BAl₃P₃As (Pmm2) was studied in PBEsol+D3, where its hole mass (harmonic mean over directions) equals 0.309 m_e.